First-principles data

formula, space group, system, method, remark, result
c-elemental silicon, -, "As_{Si}–Va_{Si}, most stable configuration of each charge state", HSE06, -, "hydrostatic strain-induced shift in formation energy for charge state q = +1 at ΔV/V = -1.5%, with E_F at the valence band maximum -121 meV; hydrostatic strain-induced shift in formation energy for charge state q = +1 at ΔV/V = +1.5%, with E_F at the valence band maximum 89 meV; ΔE_f at -2% biaxial strain in the (001) plane, lowest-energy defect orientation, q = +1, E_F = E_VBM -423 meV; ΔE_f at +2% biaxial strain in the (001) plane, lowest-energy defect orientation, q = +1, E_F = E_VBM 181 meV; formation energy at -1% strain under [110] uniaxial stress relative to the unstrained crystal, charge state +1, energetically most favourable orientation, Fermi level at the valence band maximum -114 meV; formation energy at +1% strain under [110] uniaxial stress relative to the unstrained crystal, charge state +1, energetically most favourable orientation, Fermi level at the valence band maximum 12 meV"
B1 zirconium mononitride, -, W_{Zr} defect, PBEsol, not checked against measurements, "change in defect formation energy at -1.5% volumetric strain under hydrostatic deformation -113 meV; change in defect formation energy at +1.5% volumetric strain under hydrostatic deformation 110 meV; strain-induced change in formation energy, (001) biaxial strain of -2% -259 meV; strain-induced change in formation energy, (001) biaxial strain of +2% 226 meV; ΔE_f at -1% strain under uniaxial stress along [100] -52 meV; ΔE_f at +1% strain under uniaxial stress along [100] 48 meV"
alpha-quartz silicon dioxide, -, "C_{O}–F_{i}, most stable configuration of each charge state", HSE06, not checked against measurements, "hydrostatic strain-induced shift in formation energy for charge state q = +1 at ΔV/V = -1.5%, with E_F at the valence band maximum 40 meV; hydrostatic strain-induced shift in formation energy for charge state q = +1 at ΔV/V = +1.5%, with E_F at the valence band maximum -33 meV; strain-induced shift in formation energy under -2% in-plane biaxial strain on (001), q = +1, E_F = E_VBM 91 meV; strain-induced shift in formation energy under +2% in-plane biaxial strain on (001), q = +1, E_F = E_VBM -58 meV; formation energy at -1% strain under [100] uniaxial stress relative to the unstrained crystal, charge state +1, energetically most favourable orientation, Fermi level at the valence band maximum 11 meV; formation energy at +1% strain under [100] uniaxial stress relative to the unstrained crystal, charge state +1, energetically most favourable orientation, Fermi level at the valence band maximum -23 meV"
monoclinic zirconium oxide, -, "Si_{Zr} defect, most stable configuration of each charge state", HSE06, the supercell may bias an open shell's anisotropy; not checked against measurements, "hydrostatic strain-induced shift in formation energy for charge state q = -1 at ΔV/V = -1.5%, with E_F at the valence band maximum 76 meV; hydrostatic strain-induced shift in formation energy for charge state q = -1 at ΔV/V = +1.5%, with E_F at the valence band maximum -60 meV; strain-induced shift in formation energy under -2% in-plane biaxial strain on (001), q = -1, E_F = E_VBM 75 meV; strain-induced shift in formation energy under +2% in-plane biaxial strain on (001), q = -1, E_F = E_VBM -123 meV; formation energy relative to the unstrained crystal at -1% strain under [100] uniaxial stress, charge -1, Fermi energy at the valence band edge 68 meV; formation energy relative to the unstrained crystal at +1% strain under [100] uniaxial stress, charge -1, Fermi energy at the valence band edge -69 meV"
zircon (ZrSiO4), -, "Va_{O} defect, most stable configuration of each charge state", HSE06, the supercell may bias an open shell's anisotropy; not checked against measurements, "hydrostatic strain-induced shift in formation energy for charge state q = -1 at ΔV/V = -1.5%, with E_F at the valence band maximum -4 meV; hydrostatic strain-induced shift in formation energy for charge state q = -1 at ΔV/V = +1.5%, with E_F at the valence band maximum -14 meV; strain-induced shift in formation energy under -2% in-plane biaxial strain on (001), q = -1, E_F = E_VBM -24 meV; strain-induced shift in formation energy under +2% in-plane biaxial strain on (001), q = -1, E_F = E_VBM -73 meV; formation energy at -1% strain under [100] uniaxial stress relative to the unstrained crystal, charge state -1, energetically most favourable orientation, Fermi level at the valence band maximum -31 meV; formation energy at +1% strain under [100] uniaxial stress relative to the unstrained crystal, charge state -1, energetically most favourable orientation, Fermi level at the valence band maximum -39 meV"
monoclinic gallia, -, "In_{Ga} defect, most stable configuration of each charge state", HSE06, not checked against measurements, "formation energy change ΔE_form of the defect in charge state 0 for a -1.5% hydrostatic change in cell volume 146 meV; formation energy change ΔE_form of the defect in charge state 0 for a +1.5% hydrostatic change in cell volume -143 meV; formation energy at -2% (001) biaxial strain relative to the unstrained crystal, q = 0 293 meV; formation energy at +2% (001) biaxial strain relative to the unstrained crystal, q = 0 -294 meV; formation energy change ΔE_form of the defect in charge state 0 (uniaxial stress ∥ [100], -1% strain) 32 meV; formation energy change ΔE_form of the defect in charge state 0 (uniaxial stress ∥ [100], +1% strain) -32 meV"
wurtzite aluminium nitride, -, "Se_{N} defect, most stable configuration of each charge state", HSE06, not checked against measurements, "formation energy change ΔE_form of the defect in charge state 0 for a -1.5% hydrostatic change in cell volume 361 meV; formation energy change ΔE_form of the defect in charge state 0 for a +1.5% hydrostatic change in cell volume -354 meV; formation energy at -2% (001) biaxial strain relative to the unstrained crystal, q = 0 627 meV; formation energy at +2% (001) biaxial strain relative to the unstrained crystal, q = 0 -640 meV; ΔE_form (-1% strain, uniaxial stress ∥ [100], q = 0, most stable orientation) 100 meV; ΔE_form (+1% strain, uniaxial stress ∥ [100], q = 0, most stable orientation) -119 meV"
Nb, Im-3m, Au on Nb's site, PBEsol, this method makes the host too soft in shear; this method missed its lab check, "change in defect formation energy at -1.5% volumetric strain under hydrostatic deformation -30 meV; change in defect formation energy at +1.5% volumetric strain under hydrostatic deformation 29 meV; strain-induced change in formation energy, (110) biaxial strain of -2% -2 meV; strain-induced change in formation energy, (110) biaxial strain of +2% 56 meV; ΔE_f at -1% strain under uniaxial stress along [100] -7 meV; ΔE_f at +1% strain under uniaxial stress along [100] 5 meV"
wurtzite zinc(II) oxide, -, "Na_{Zn}–Va_{O}, most stable configuration of each charge state", HSE06, not checked against measurements, "hydrostatic strain-induced shift in formation energy for charge state q = +1 at ΔV/V = -1.5%, with E_F at the valence band maximum 182 meV; hydrostatic strain-induced shift in formation energy for charge state q = +1 at ΔV/V = +1.5%, with E_F at the valence band maximum -190 meV; strain-induced shift in formation energy under -2% in-plane biaxial strain on (001), q = +1, E_F = E_VBM 284 meV; strain-induced shift in formation energy under +2% in-plane biaxial strain on (001), q = +1, E_F = E_VBM -380 meV; formation energy at -1% strain under [100] uniaxial stress relative to the unstrained crystal, charge state +1, energetically most favourable orientation, Fermi level at the valence band maximum 58 meV; formation energy at +1% strain under [100] uniaxial stress relative to the unstrained crystal, charge state +1, energetically most favourable orientation, Fermi level at the valence band maximum -41 meV"
Ni, Fm-3m, "vanadium (V, which isn't a vacancy) on Ni's site", RPBE, this method missed its lab check, "change in defect formation energy at -1.5% volumetric strain under hydrostatic deformation 21 meV; change in defect formation energy at +1.5% volumetric strain under hydrostatic deformation -20 meV; strain-induced change in formation energy, (111) biaxial strain of -2% 40 meV; strain-induced change in formation energy, (111) biaxial strain of +2% -36 meV; ΔE_f at -1% strain under uniaxial stress along [100] 3 meV; ΔE_f at +1% strain under uniaxial stress along [100] -4 meV"
hexagonal lanthanum(III) oxide, P-3m1, "Si_{La}–Va_{La}, most stable configuration of each charge state", HSE06, not checked against measurements, "hydrostatic strain-induced shift in formation energy for charge state q = -2 at ΔV/V = -1.5%, with E_F at the valence band maximum -50 meV; hydrostatic strain-induced shift in formation energy for charge state q = -2 at ΔV/V = +1.5%, with E_F at the valence band maximum 6 meV; strain-induced shift in formation energy under -2% in-plane biaxial strain on (001), q = -2, E_F = E_VBM -673 meV; strain-induced shift in formation energy under +2% in-plane biaxial strain on (001), q = -2, E_F = E_VBM 90 meV; formation energy at -1% strain under [100] uniaxial stress relative to the unstrained crystal, charge state -2, energetically most favourable orientation, Fermi level at the valence band maximum -131 meV; formation energy at +1% strain under [100] uniaxial stress relative to the unstrained crystal, charge state -2, energetically most favourable orientation, Fermi level at the valence band maximum -29 meV"
alpha-aluminium oxide, -, "Sb_{Al} defect, most stable configuration of each charge state", HSE06, not checked against measurements, "hydrostatic strain-induced shift in formation energy for charge state q = +2 at ΔV/V = -1.5%, with E_F at the valence band maximum 232 meV; hydrostatic strain-induced shift in formation energy for charge state q = +2 at ΔV/V = +1.5%, with E_F at the valence band maximum -223 meV; strain-induced shift in formation energy under -2% in-plane biaxial strain on (001), q = +2, E_F = E_VBM 608 meV; strain-induced shift in formation energy under +2% in-plane biaxial strain on (001), q = +2, E_F = E_VBM -145 meV; formation energy relative to the unstrained crystal at -1% strain under [100] uniaxial stress, charge +2, Fermi energy at the valence band edge 107 meV; formation energy relative to the unstrained crystal at +1% strain under [100] uniaxial stress, charge +2, Fermi energy at the valence band edge -26 meV"
alpha-gallium(III) nitride, -, "P_{Ga} defect, most stable configuration of each charge state", HSE06, not checked against measurements, "hydrostatic strain-induced shift in formation energy for charge state q = +2 at ΔV/V = -1.5%, with E_F at the valence band maximum -100 meV; hydrostatic strain-induced shift in formation energy for charge state q = +2 at ΔV/V = +1.5%, with E_F at the valence band maximum 96 meV; strain-induced shift in formation energy under -2% in-plane biaxial strain on (001), q = +2, E_F = E_VBM -84 meV; strain-induced shift in formation energy under +2% in-plane biaxial strain on (001), q = +2, E_F = E_VBM 340 meV; formation energy relative to the unstrained crystal at -1% strain under [100] uniaxial stress, charge +2, Fermi energy at the valence band edge 61 meV; formation energy relative to the unstrained crystal at +1% strain under [100] uniaxial stress, charge +2, Fermi energy at the valence band edge 85 meV"
α-quartz germanium oxide, -, "F_{O} defect, most stable configuration of each charge state", HSE06, not checked against measurements, "hydrostatic strain-induced shift in formation energy for charge state q = +1 at ΔV/V = -1.5%, with E_F at the valence band maximum -4 meV; hydrostatic strain-induced shift in formation energy for charge state q = +1 at ΔV/V = +1.5%, with E_F at the valence band maximum 4 meV; strain-induced shift in formation energy under -2% in-plane biaxial strain on (001), q = +1, E_F = E_VBM -9 meV; strain-induced shift in formation energy under +2% in-plane biaxial strain on (001), q = +1, E_F = E_VBM 28 meV; formation energy at -1% strain under [100] uniaxial stress relative to the unstrained crystal, charge state +1, energetically most favourable orientation, Fermi level at the valence band maximum -12 meV; formation energy at +1% strain under [100] uniaxial stress relative to the unstrained crystal, charge state +1, energetically most favourable orientation, Fermi level at the valence band maximum -3 meV"
β-trisilicon tetranitride, -, "C_{N} defect, most stable configuration of each charge state", HSE06, not checked against measurements, "hydrostatic strain-induced shift in formation energy for charge state q = +1 at ΔV/V = -1.5%, with E_F at the valence band maximum 31 meV; hydrostatic strain-induced shift in formation energy for charge state q = +1 at ΔV/V = +1.5%, with E_F at the valence band maximum -36 meV; strain-induced shift in formation energy under -2% in-plane biaxial strain on (001), q = +1, E_F = E_VBM 431 meV; strain-induced shift in formation energy under +2% in-plane biaxial strain on (001), q = +1, E_F = E_VBM -506 meV; formation energy at -1% strain under [100] uniaxial stress relative to the unstrained crystal, charge state +1, energetically most favourable orientation, Fermi level at the valence band maximum 67 meV; formation energy at +1% strain under [100] uniaxial stress relative to the unstrained crystal, charge state +1, energetically most favourable orientation, Fermi level at the valence band maximum -69 meV"
4H-carborundum, P6_3mc, "Rh_{i} defect, most stable configuration of each charge state", HSE06, the spin is unsure; not checked against measurements, "hydrostatic strain-induced shift in formation energy for charge state q = +1 at ΔV/V = -1.5%, with E_F at the valence band maximum 322 meV; hydrostatic strain-induced shift in formation energy for charge state q = +1 at ΔV/V = +1.5%, with E_F at the valence band maximum -310 meV; strain-induced shift in formation energy under -2% in-plane biaxial strain on (001), q = +1, E_F = E_VBM 961 meV; strain-induced shift in formation energy under +2% in-plane biaxial strain on (001), q = +1, E_F = E_VBM -730 meV; formation energy at -1% strain under [100] uniaxial stress relative to the unstrained crystal, charge state +1, energetically most favourable orientation, Fermi level at the valence band maximum 236 meV; formation energy at +1% strain under [100] uniaxial stress relative to the unstrained crystal, charge state +1, energetically most favourable orientation, Fermi level at the valence band maximum -133 meV"
rock-salt TaC, Fm-3m, Cd on Ta's site, PBEsol, not checked against measurements, "change in defect formation energy at -1.5% volumetric strain under hydrostatic deformation 133 meV; change in defect formation energy at +1.5% volumetric strain under hydrostatic deformation -134 meV; strain-induced change in formation energy, (001) biaxial strain of -2% 267 meV; strain-induced change in formation energy, (001) biaxial strain of +2% -319 meV; ΔE_f at -1% strain under uniaxial stress along [100] 60 meV; ΔE_f at +1% strain under uniaxial stress along [100] -69 meV"
fluorite-type nickel disilicide, -, Be_{Ni} defect, PBEsol, not checked against measurements, "change in defect formation energy at -1.5% volumetric strain under hydrostatic deformation 16 meV; change in defect formation energy at +1.5% volumetric strain under hydrostatic deformation -20 meV; strain-induced change in formation energy, (001) biaxial strain of -2% 2 meV; strain-induced change in formation energy, (001) biaxial strain of +2% 41 meV; ΔE_f at -1% strain under uniaxial stress along [100] 7 meV; ΔE_f at +1% strain under uniaxial stress along [100] -1 meV"
fluorite-type cobalt disilicide, Fm-3m, Mg_{Co} defect, PBEsol, not checked against measurements, "change in defect formation energy at -1.5% volumetric strain under hydrostatic deformation 266 meV; change in defect formation energy at +1.5% volumetric strain under hydrostatic deformation -266 meV; strain-induced change in formation energy, (001) biaxial strain of -2% 132 meV; strain-induced change in formation energy, (001) biaxial strain of +2% -412 meV; ΔE_f at -1% strain under uniaxial stress along [100] 28 meV; ΔE_f at +1% strain under uniaxial stress along [100] -58 meV"
C16 copper dialuminide, -, Pt_{Cu} defect, PBEsol, not checked against measurements, "change in defect formation energy at -1.5% volumetric strain under hydrostatic deformation 57 meV; change in defect formation energy at +1.5% volumetric strain under hydrostatic deformation -52 meV; strain-induced change in formation energy, (001) biaxial strain of -2% 76 meV; strain-induced change in formation energy, (001) biaxial strain of +2% -54 meV; ΔE_f at -1% strain under uniaxial stress along [100] 11 meV; ΔE_f at +1% strain under uniaxial stress along [100] -10 meV"
ordered Hf0.5Zr0.5O2, Pc, "Si_{Hf} defect, alloy with ordered site occupancies, energetically preferred defect structure taken separately for each charge", HSE06, not checked against measurements, "formation energy change ΔE_form of the defect in charge state 0 for a -1.5% hydrostatic change in cell volume 133 meV; formation energy change ΔE_form of the defect in charge state 0 for a +1.5% hydrostatic change in cell volume -138 meV; formation energy at -2% (001) biaxial strain relative to the unstrained crystal, q = 0 217 meV; formation energy at +2% (001) biaxial strain relative to the unstrained crystal, q = 0 -312 meV; formation energy change ΔE_form of the defect in charge state 0 (uniaxial stress ∥ [100], -1% strain) 61 meV; formation energy change ΔE_form of the defect in charge state 0 (uniaxial stress ∥ [100], +1% strain) -73 meV"
hcp ruthenium metal, -, Al_{Ru} defect, PBEsol, this method missed its lab check, "change in defect formation energy at -1.5% volumetric strain under hydrostatic deformation 20 meV; change in defect formation energy at +1.5% volumetric strain under hydrostatic deformation -26 meV; strain-induced change in formation energy, (001) biaxial strain of -2% -42 meV; strain-induced change in formation energy, (001) biaxial strain of +2% -8 meV; ΔE_f at -1% strain under uniaxial stress along [100] -8 meV; ΔE_f at +1% strain under uniaxial stress along [100] 0 meV"
B2 ruthenium monoaluminide, -, Pd_{Ru} defect, PBEsol, not checked against measurements, "change in defect formation energy at -1.5% volumetric strain under hydrostatic deformation 18 meV; change in defect formation energy at +1.5% volumetric strain under hydrostatic deformation -19 meV; strain-induced change in formation energy, (001) biaxial strain of -2% 31 meV; strain-induced change in formation energy, (001) biaxial strain of +2% -17 meV; ΔE_f at -1% strain under uniaxial stress along [100] 5 meV; ΔE_f at +1% strain under uniaxial stress along [100] -4 meV"
cassiterite (stannic oxide), -, "Al_{Sn}–Va_{O}, most stable configuration of each charge state", HSE06, the supercell may bias an open shell's anisotropy; not checked against measurements, "hydrostatic strain-induced shift in formation energy for charge state q = +2 at ΔV/V = -1.5%, with E_F at the valence band maximum -103 meV; hydrostatic strain-induced shift in formation energy for charge state q = +2 at ΔV/V = +1.5%, with E_F at the valence band maximum 80 meV; strain-induced shift in formation energy under -2% in-plane biaxial strain on (001), q = +2, E_F = E_VBM -228 meV; strain-induced shift in formation energy under +2% in-plane biaxial strain on (001), q = +2, E_F = E_VBM 73 meV; formation energy at -1% strain under [100] uniaxial stress relative to the unstrained crystal, charge state +2, energetically most favourable orientation, Fermi level at the valence band maximum -26 meV; formation energy at +1% strain under [100] uniaxial stress relative to the unstrained crystal, charge state +2, energetically most favourable orientation, Fermi level at the valence band maximum 6 meV"
zinc blende gallium(III) antimonide, F-43m, "H_{i}–H_{i}, most stable configuration of each charge state", HSE06, not checked against measurements, "formation energy change ΔE_form of the defect in charge state 0 for a -1.5% hydrostatic change in cell volume 34 meV; formation energy change ΔE_form of the defect in charge state 0 for a +1.5% hydrostatic change in cell volume -33 meV; formation energy relative to the unstrained crystal at -2% biaxial strain in the (001) plane, most stable orientation, defect charge 0 54 meV; formation energy relative to the unstrained crystal at +2% biaxial strain in the (001) plane, most stable orientation, defect charge 0 -49 meV; ΔE_form (-1% strain, uniaxial stress ∥ [110], q = 0, most stable orientation) 13 meV; ΔE_form (+1% strain, uniaxial stress ∥ [110], q = 0, most stable orientation) -12 meV"
cubic yttrium(III) oxide, -, "H_{i}–H_{i}, most stable configuration of each charge state", HSE06, not checked against measurements, "formation energy change ΔE_form of the defect in charge state 0 for a -1.5% hydrostatic change in cell volume 75 meV; formation energy change ΔE_form of the defect in charge state 0 for a +1.5% hydrostatic change in cell volume -74 meV; formation energy relative to the unstrained crystal at -2% biaxial strain in the (001) plane, most stable orientation, defect charge 0 40 meV; formation energy relative to the unstrained crystal at +2% biaxial strain in the (001) plane, most stable orientation, defect charge 0 -115 meV; ΔE_form (-1% strain, uniaxial stress ∥ [110], q = 0, most stable orientation) 2 meV; ΔE_form (+1% strain, uniaxial stress ∥ [110], q = 0, most stable orientation) -46 meV"
InGaZnO4, P2/m, "Ga on Zn's site next to Zn on Ga's site, with its cations ordered, in its lowest form at each charge", HSE06, not checked against measurements, "formation energy change ΔE_form of the defect in charge state 0 for a -1.5% hydrostatic change in cell volume 7 meV; formation energy change ΔE_form of the defect in charge state 0 for a +1.5% hydrostatic change in cell volume -6 meV; formation energy at -2% (001) biaxial strain relative to the unstrained crystal, q = 0 0 meV; formation energy at +2% (001) biaxial strain relative to the unstrained crystal, q = 0 12 meV; formation energy change ΔE_form of the defect in charge state 0 (uniaxial stress ∥ [100], -1% strain) -16 meV; formation energy change ΔE_form of the defect in charge state 0 (uniaxial stress ∥ [100], +1% strain) 16 meV"
zinc-blende SiGe, F-43m, "P on Ge's site next to interstitial O, an ordered alloy, in its lowest form at each charge", HSE06, not checked against measurements, "hydrostatic strain-induced shift in formation energy for charge state q = -1 at ΔV/V = -1.5%, with E_F at the valence band maximum -8 meV; hydrostatic strain-induced shift in formation energy for charge state q = -1 at ΔV/V = +1.5%, with E_F at the valence band maximum 5 meV; ΔE_f at -2% biaxial strain in the (001) plane, lowest-energy defect orientation, q = -1, E_F = E_VBM -199 meV; formation energy at -1% strain under [110] uniaxial stress relative to the unstrained crystal, charge state -1, energetically most favourable orientation, Fermi level at the valence band maximum -110 meV; formation energy at +1% strain under [110] uniaxial stress relative to the unstrained crystal, charge state -1, energetically most favourable orientation, Fermi level at the valence band maximum -53 meV"
WC-type tantalum mononitride, -, Al_{Ta} defect, PBEsol, not checked against measurements, "change in defect formation energy at -1.5% volumetric strain under hydrostatic deformation -69 meV; change in defect formation energy at +1.5% volumetric strain under hydrostatic deformation 56 meV; strain-induced change in formation energy, (001) biaxial strain of -2% -190 meV; strain-induced change in formation energy, (001) biaxial strain of +2% 104 meV; ΔE_f at -1% strain under uniaxial stress along [100] -22 meV; ΔE_f at +1% strain under uniaxial stress along [100] 30 meV"
L12 Al3Sc, Pm-3m, Sb on Sc's site, PBEsol, not checked against measurements, "change in defect formation energy at -1.5% volumetric strain under hydrostatic deformation 97 meV; change in defect formation energy at +1.5% volumetric strain under hydrostatic deformation -95 meV; strain-induced change in formation energy, (001) biaxial strain of -2% 176 meV; strain-induced change in formation energy, (001) biaxial strain of +2% -220 meV; ΔE_f at -1% strain under uniaxial stress along [100] 37 meV; ΔE_f at +1% strain under uniaxial stress along [100] -45 meV"
baddeleyite-type hafnium dioxide, -, "C_{O}–Cu_{i}, most stable configuration of each charge state", HSE06, the supercell may bias an open shell's anisotropy; not checked against measurements, "formation energy change ΔE_form of the defect in charge state 0 for a -1.5% hydrostatic change in cell volume 213 meV; formation energy change ΔE_form of the defect in charge state 0 for a +1.5% hydrostatic change in cell volume -207 meV; formation energy at -2% (001) biaxial strain relative to the unstrained crystal, q = 0 340 meV; formation energy at +2% (001) biaxial strain relative to the unstrained crystal, q = 0 -346 meV; formation energy change ΔE_form of the defect in charge state 0 (uniaxial stress ∥ [100], -1% strain) 58 meV; formation energy change ΔE_form of the defect in charge state 0 (uniaxial stress ∥ [100], +1% strain) -55 meV"
fcc iridium, Fm-3m, P_{Ir} defect, PBEsol, this method missed its lab check, "change in defect formation energy at -1.5% volumetric strain under hydrostatic deformation -30 meV; change in defect formation energy at +1.5% volumetric strain under hydrostatic deformation 10 meV; formation energy shift under -2% in-plane biaxial strain on (111), energetically preferred orientation -186 meV; formation energy shift under +2% in-plane biaxial strain on (111), energetically preferred orientation -105 meV; change in defect formation energy at -1% strain under uniaxial stress along [100], most favorable orientation -28 meV; change in defect formation energy at +1% strain under uniaxial stress along [100], most favorable orientation -30 meV"